Calculated properties

DFT-HSE06 gives Mg on Hf's site next to Ti on Hf's site in HfO2 (Pca21) (remark: the host may rearrange around Mg_Hf–Ti_Hf(+1); a lower state of Mg_Hf–Ti_Hf(+1) may be missing; the host may rearrange around Mg_Hf(+1)) a complex binding energy for (Mg_Hf-Ti_Hf) (q = +1) from Mg_Hf (q = +1) + Ti_Hf (q = 0) (positive if bound) of 0.92 eV.